First-principles data

We ran PET-OMat-S (machine-learned potential) on In substituting for Cu in Pt2CuAl (P4/mmm) (1/8 substitution) and found that its energy of substitution is 0.35 eV.

We ran HISS on a neutral S-on-Se antisite defect in Pb2Sn2S3Se (P4mm) (calculated in a cell of 32 atoms) and found that its theoretical gap between the highest occupied and lowest unoccupied levels is 0.908 eV.

We ran HSE03 on the (11-20) face of Ru3RhPt2 (P3m1) (film 8.1 angstroms in thickness) and found that its DOS within ~0.2 eV of EF is 1.110 states/eV per atom.

We ran OFR2 on RbK5P2 (P3m1) (remark: doubtful: the gap is so narrow that the bands may be inverted) and found that its average electron effective mass is 0.13 m_e.

Measurements on CdSe (F-43m) find a = 6.05 Å (cubic, 300 K). When zinc-blende cadmium(II) selenide (F-43m) is calculated with HSE06, the lattice parameter along the a axis is 6.144 Å.

When the (010) face of Be2HgZnSe4 (Cm) (film 3.9 angstroms in thickness) is calculated with PBEsol+D3(BJ), the theoretical band-gap energy is 2.70 eV.

We ran revM06 on GaScAlN2P (Cm) and found that its theoretical band-gap energy is 3.28 eV.

We ran r²SCAN+D3(BJ)-ATM on the (100) face of CaMg2Cu2 (I4/mmm) (film 8.3 angstroms in thickness) and found that its theoretical band-gap energy is 0.00 eV.

We ran r2SCAN on a neutral C vacancy defect (site 1 of 2) in HfTa5C6 (C2/m) (calculated in a cell of 36 atoms) and found that its avg. 1NN radial relaxation around the defect (+ outward, − inward) is 0.088 Å and its maximum change in position of a host atom is 0.107 Å.

When V2Ni10AsP (I4/mmm) is calculated with HSE12, the DOS within ~0.4 eV of EF is 0.202 states/eV per atom, the spin polarization near the Fermi level is 37.18 % and the largest atomic spin magnetic moment is 1.683 μB.

We ran HISS on the (010) surface of Pb4SnSe2Te3 (Imm2) (9.5 Å film) and found that its electron affinity (EA) is 3.62 eV.

When a (11-20)-oriented slab of In4P3As (roughly 10 Å in thickness, a {110} face of the cubic parent, outermost arsenic substituted with antimony) is calculated with BEEF-vdW, the ionization potential (IP) is 5.27 eV.

We ran HSE06 on Mn substituting for In in delafossite AgInO2 (R-3m) (1 in 7) and found that its energy of substitution is -0.33 eV.

We ran PBEsol on a neutral Hf vacancy defect (4-fold site) in Hf5Pt3 (I4/mcm) (calculated in a cell of 32 atoms) and found that its DOS within ~0.4 eV of EF is 1.047 states/eV per atom.

We ran r2SCAN on As substituting for O in gadolinium orthovanadate (I4_1/amd) (1/24 substitution) and found that its energy of substitution is 7.18 eV.

When Y2VIr3 (R-3m) is calculated with optPBE-vdW, the DOS within ~0.4 eV of EF is 0.623 states/eV per atom.

When Li substituting for Sn in Ti2Sn (P6_3/mmc) (1/12 substitution) is calculated with r2SCAN, the DOS within ~0.4 eV of EF is 0.864 states/eV per atom.

When Rb2ScAlF4Cl4 (I4/mmm) is calculated with PET-MAD-S 1.6 (machine-learned potential), the Hill shear modulus is 27.45 GPa, the E_Hill is 69.42 GPa, the largest normal-mode wavenumber at the simulation cell's Brillouin-zone center is 571.0 cm⁻¹, the mixing energy relative to RbScF2Cl2 and RbAlF2Cl2 in the P4/mmm structure is -11.59 meV per atom, the polycrystalline Poisson's ratio ν (Hill average) is 0.264 and the isotropic aggregate VP is 5.329 km s⁻¹.

When Ru substituting for Os in Li4OsH6 (R-3c) (1/4 substitution) is calculated with PBEsol, the theoretical max. energy gap near EF is 2.540 eV and the theoretical gap between the highest occupied and lowest unoccupied levels is 2.540 eV.

When Al substituting for Si in Cu2SiSSe2 (Cmc2_1) (1/6 substitution) is calculated with PET-OMat-S (machine-learned potential), the energy of substitution is -1.41 eV.

We ran r2SCAN on Bi substituting for Sb in AgCu2SbSe4 (I-42m) (1/4 substitution) and found that its lattice parameter along the a axis is 5.842 Å, its unit-cell edge length c is 11.42 Å, its average bond length at the dopant site (4 nearest neighbors) is 2.713 Å and its lattice volume change on a per-atom basis is 0.861 %.

When Mg substituting for Li in layered LiRhO2 (R-3m) (1 in 13) is calculated with HSE06 (remark: doubtful: a hybrid seldom loses a moment, so this one has probably kept a false state from its start), the theoretical max. energy gap near EF is 3.147 eV, the theoretical gap between the highest occupied and lowest unoccupied levels is 0.000 eV, the total spin moment ms of the cell is 0.000 μB and the largest atomic spin magnetic moment is 0.000 μB.

When Ac4Ag4O4SeS3 (I4mm) is calculated with HSE06, the volume is 20.4 A^3/atom.

When Co substituting for Ag in LaAgSeTe (P21/c) (12.5% Co) is calculated with HSE06, the theoretical max. energy gap near EF is 1.087 eV, the theoretical gap between the highest occupied and lowest unoccupied levels is 1.087 eV, the total spin moment ms of the cell is 2 μB and the largest atomic spin magnetic moment is 1.945 μB.

When In substituting for Sn (site 1 of 3) in CaNb6Sn6 (P6/mmm) (1/12 substitution) is calculated with PBEsol, the energy of substitution is 0.75 eV.

When a neutral Pd vacancy defect in Pd6AuIn8 (R-3) (vs. pure elements, 30 atoms/cell) is calculated with r²SCAN+SOC (remark: doubtful: it includes the strain energy of another functional's geometry), the E_form is 1.38 eV.

When CoPt2Al4 (P2/m) is calculated with PET-OMat-S (machine-learned potential), the formation energy from the elements is -0.80 eV atom⁻¹.

When a neutral K-on-Cs antisite defect in Cs2K2CdP2 (R-3m) (vs. pure elements, 49 atoms/cell) is calculated with r2SCAN, the E_form is 0.06 eV.

When the (100) face of sodium trifluorocuprate (Pnma) (film 8.3 angstroms in thickness) is calculated with r2SCAN, the largest atomic spin magnetic moment is 0.782 μB.

When Hf3Ta2Ge3 (P63/mcm) is calculated with HSE06, the DOS within ~0.4 eV of EF is 0.417 states/eV per atom.

We ran LDA on CdHgZnSe3 (Cm) (remark: doubtful: the gap is so narrow that the bands may be crossed or inverted) and found that its theoretical direct band gap is 0.043 eV.

We ran HSE06 on rutile molybdenum(IV) oxide (P4_2/mnm) and found that its theoretical band-gap energy is 0.00 eV.